When Al1 As2 In2 P1 [No. 156] (at 1.5 GPa) is calculated with HSE06, the volume change is -2.139 %.
We ran r2SCAN on Co4 Ir3 Rh1 [No. 99] (at 1.5 GPa) and found that its volume change is -0.543 %.
We ran r2SCAN on As1 Bi1 La2 [No. 123] (at 1 GPa) and found that its volume change is -1.639 %.
We ran HSE06 on corundum-type Mg4Ta2O9 (at 3 GPa) and found that its volume change is -1.742 %.